Simulation summary

BaCoTaO5 (space group C2/c, No. 15) | r2SCAN+U | magnetic moment: 0.0 Bohr magnetons per atom